r2SCAN meta-GGA gives an O atom (bonded to 2 Ga and 1 Zn; 3.35 Å from the defect) at an O vacancy holding one H (charge +1; as H on metal; the missing O was bonded to 1 In and 3 Zn; nearest metals Zn at 1.9 Å, Zn at 1.9 Å, Zn at 2.3 Å, In at 2.4 Å and Ga at 3.6 Å) in amorphous InGaZnO4 (cooled at 270 K/ps) (remark: not checked against measurements; a learned potential made the glass; without the cell's charged background, about 0.2 eV higher per unit of positive charge; with the core hole its sign may differ) an initial-state O 1s binding-energy shift (relative to its element's mean in the defect-free film) of -0.17 eV and an initial-state O 1s binding-energy shift (relative to the same atom without the defect) of 0.20 eV.